## GaAlInP2As [Cm, no. 8]
PBE+D3(BJ) results
remark: doubtful: it includes the strain energy of another functional's geometry
E_mix (ref. GaAl2P2As and GaIn2P2As, both Cm): 12.48 meV atom⁻¹